Simulation summary

| Compound | Symmetry | Functional | Remark | Formation energy per atom [eV atom⁻¹] |
|---|---|---|---|---|
| InAlP2 | R3m | r²SCAN+rVV10 | doubtful: it includes the strain energy of another functional's geometry | -0.51 |